Computed values

* Rh5Ca2B4 (space group Fmmm): DFT-r2SCAN phonon cutoff energy 90 meV
* LiNdGeO4 (space group Pbcn), at 300 K: DFT-r2SCAN lattice thermal conductivity along the a axis 5.3 W/mK, κL along b 4.0 W/mK, LTC along the c-axis 4.5 W/mK
* Ge3TeSe2 (space group P3m1), at 300 K: r2SCAN+rVV10 κ_lat 2.1 W/mK, lattice contribution to thermal conductivity in the isotopically pure limit 2.1 W/mK, lattice thermal conductivity at a grain size of 100 nm 1.8 W/mK, phonon thermal diffusivity 1.3 mm²/s, volumetric heat capacity at constant volume 1.66 MJ/(m³ K), heat-capacity-weighted anharmonic phonon linewidth as a percentage of frequency 3.0
* Ti2Ru3Sb2 (space group R3m): DFT-r2SCAN largest linear electro-optic coefficient 1.11 pm/V, largest product of the cubed refractive index and the Pockels coefficient 130 pm/V, max. EO figure of merit n³r/εr (εr parallel to the field) 2.84 pm/V
* ZnMgO2 (space group P3m1), p-type transport: r2SCAN + SOC thermopower at 900 K for a doping level of 1e+18 cm⁻³ 886 μV/K, thermopower at 900 K for a doping level of 1e+19 cm⁻³ 688 μV/K, thermopower at 900 K for a doping level of 1e+20 cm⁻³ 490 μV/K, thermopower at 900 K for a doping level of 1e+21 cm⁻³ 295 μV/K
* SrFe3O13P3 (space group P21/m): r2SCAN+U average phonon frequency of the Sr atoms 134 cm⁻¹, average phonon frequency of the Fe atoms 251 cm⁻¹, average phonon frequency of the P atoms 641 cm⁻¹, average phonon frequency of the O atoms 501 cm⁻¹
* Mg3Al2N4 (space group C2/c): DFT-r2SCAN rms atomic displacement of magnesium per Cartesian direction at 298 K 0.078 Å, rms atomic displacement of aluminum per Cartesian direction at 298 K 0.060 Å, rms atomic displacement of nitrogen per Cartesian direction at 298 K 0.067 Å
* LiScS2 (space group R-3m): DFT-r2SCAN rms atomic displacement of lithium per Cartesian direction at 298 K 0.164 Å, rms atomic displacement of scandium per Cartesian direction at 298 K 0.085 Å, rms atomic displacement of sulfur per Cartesian direction at 298 K 0.084 Å